Computed values

Task: estimate the r2SCAN+rVV10//rev-vdW-DF2 result for the reaction consuming 3 HfF4(g) and 6 (CH3)2NNH2(g) and releasing 6 CH3NCH2(g), 2 NH3(g) and 12 HF(g) per Hf3N4(s) formed (remark: this method missed its lab check, putting depositions too far uphill).
Answer: electronic energy of reaction 9.09 eV, reaction free energy at 200 °C with each gas at 1 bar 0.89 eV, reaction free energy at 300 °C with each gas at 1 bar -0.61 eV and reaction free energy at 400 °C with each gas at 1 bar -2.13 eV

Task: estimate the r2SCAN on HSE06 geometries result for C on O's site next to Sn on In's site in bixbyite In2O3 in Ia-3 (charge 0, spin 1/2, on the In site with 6 O at a mean 2.18 Å, about C1 symmetry, nucleus: In with 5 O at 2.14 to 2.43 Å and 1 C at 2.18 Å, 2.18 Å from the atom with the most spin) (remark: the isotropic part lacks core polarization).
Answer: isotropic part of the ¹¹⁵In hyperfine interaction -225 MHz and axial component of the ¹¹⁵In hyperfine tensor, (A∥ − a_iso)/2 4.24 MHz

Task: estimate the rev-vdW-DF2 result for C2 adsorbate on Ni2Al3(10-11), Al-terminated.
Answer: net Bader charge of the adsorbate -2.48 e, work function change upon adsorption at one adsorbate per 1.21 nm² 0.29 eV and highest-frequency harmonic mode of the adsorbate 1391 cm⁻¹

Task: estimate the r2SCAN meta-GGA result for interstitial B at the Si core of the Frank partial of vacancy type in SiC in P63mc (4H polytype, Burgers vector 1/4[0001], line along ⟨11-20⟩, fault plane (0001), lowest core structure found, one defect per 12.3 Å of line) (remark: not checked against measurements).
Answer: (+1/0) transition level above the bulk valence band maximum for the defect at the dislocation core 1.38 eV, (0/-2) transition level above the bulk valence band maximum for the defect at the dislocation core 1.59 eV, bulk defect level (+3/+2) above Ev 0.56 eV, bulk defect level (+2/+1) above Ev 1.12 eV and bulk defect level (+1/-1) above Ev 2.16 eV

Task: estimate the optB86b-vdW on r2SCAN geometries result for the Sn(i) defect in hexagonal VN in P-6m2 (remark: not checked against measurements; it pushes an atom of V off its site).
Answer: solution energy of Sn relative to bulk Sn 15.50 eV

Q: What does PBE0-D3(BJ)//ωB97X-D3(BJ) give for the pre-reaction complex of the gas-phase ligand exchange Al(CH3)2Cl + SiCl(CH3)3 → Al(CH3)Cl2 + Si(CH3)4 (2S+1 = 1) (remark: not checked against measurements)?
A: The enthalpy relative to the separated reactants at 298 K is -49.3 kJ mol⁻¹.

Task: estimate the ωB97M-V/SMD//B3LYP-D4 result for the wet-etch step in which aqueous OH⁻ and N(CH3)4⁺ together break the Ge-Si bond of the SiGe model GeH(OH)2-SiH3 (3 additional explicit water molecules, 1 M preassociated etchant, associative pathway) (remark: this method missed its lab check).
Answer: free energy of the pre-reaction complex with respect to the isolated reactants at 25 °C 3.1 kJ mol⁻¹, Gibbs free energy of the first transition state (Ge-O bond formation and 2 H transfers) relative to the separated reactants at 25 °C 29.5 kJ mol⁻¹, free energy of intermediate 1 (adduct) at 25 °C with respect to the separated reactants 8.0 kJ mol⁻¹, relative free energy of TS2 at 25 °C (Ge-Si cleavage, separated reactants taken as zero) 71.5 kJ mol⁻¹, Gibbs free energy change at 25 °C from the separated reactants to the second intermediate, with the bond broken and a new group bonded to the central atom 65.7 kJ mol⁻¹ and relative Gibbs energy of the third transition state (hydrogen transfer, 25 °C, separated reactants = 0) 71.9 kJ mol⁻¹

Q: What does G0W0@ωB97X-D3(BJ)//ωB97X-D3(BJ) give for gaseous MnI(CO)4 (name: tetracarbonyliodomanganese) (remark: not checked against measurements)?
A: The electron binding energy of occupied level 13, numbered downward from the highest with degenerate levels taken together is 19.5 eV, the electron binding energy of occupied level 14, numbered downward from the highest with degenerate levels taken together is 19.9 eV, the electron binding energy of occupied level 15, numbered downward from the highest with degenerate levels taken together is 20.6 eV and the electron binding energy of occupied level 16, numbered downward from the highest with degenerate levels taken together is 35.5 eV.

Q: What does optB86b-vdW on r2SCAN geometries give for solute Ta atoms in trigonal W2C in P-31m (chemical-potential range limited by precipitation of the pure elements or by vacancies forming spontaneously, without other compounds as competing phases) (remark: the same calculation in r2SCAN missed its lab check)?
A: The activation energy for W-vacancy-mediated diffusion at equilibrium under W-rich conditions, referenced to the most stable site is 4.67 eV and the Q (V_W mechanism, equilibrium, C-rich, from the most stable site) is 4.60 eV.

Q: What does LAK on r2SCAN geometries give for ZnSe (space group F-43m) doped with P to 1.4×10²¹ cm⁻³ (6.25% substitution of Se) (periodic charge-neutral doping, pristine r2SCAN lattice constants, SOC not included) (remark: not checked against measurements; the mass is rough, as the band is strongly mixed)?
A: The doped-to-undoped band velocity ratio at the Fermi surface, corrected for supercell band folding is 1.01.

Q: What does r2SCAN+rVV10 give for one adsorbed Mn atom on a (111)-oriented Ir substrate compressed by 3% along both in-plane directions?
A: The d_min(adatom–Ir) at the lowest-energy adsorption site is 2.53 Å, the height h at the preferred adsorption site, above the top atom of the clean surface is 2.04 Å, the Bader charge q in the most favorable site is 0.84 e, the absolute Hirshfeld spin moment of the adatom at its most stable site is 4.44 μB and the E_hcp − E_fcc is -0.018 eV.

Task: estimate the r2SCAN meta-GGA result for a Ga atom (bonded to 4 O; 3.45 Å from the defect) at an O vacancy (charge 0; the missing O was bonded to 1 In and 2 Zn; nearest metals Zn at 1.7 Å, Zn at 1.8 Å, In at 1.8 Å, In at 3.2 Å and Ga at 3.5 Å) in amorphous mixed oxide of indium, gallium and zinc in the atomic proportions 3:1:2 (remark: such values missed their lab check; a learned potential made the glass).
Answer: ⁷¹Ga C_Q 19.5 MHz and electric field gradient asymmetry parameter 0.30